We ran r²SCAN on L12 PdCu3 (T = 300 K) and found that its frequency below which heat is carried (50%) is 96 cm-1 and its frequency below which heat is carried (90%) is 170 cm-1. When CoGaTeO6 in No. 102 (T = 600 K) is calculated with r²SCAN+U, the frequency below which heat is carried (50%) is 100 cm-1 and the frequency below which heat is carried (90%) is 220 cm-1. When MgCdSe2 in Pmc21 (at 300 K) is calculated with r²SCAN+rVV10, the frequency below which heat is carried (50%) is 33 cm-1 and the frequency below which heat is carried (90%) is 81 cm-1. When AlSe in No. 12 (T = 600 K) is calculated with r²SCAN+rVV10, the frequency below which heat is carried (50%) is 55 cm-1 and the frequency below which heat is carried (90%) is 113 cm-1.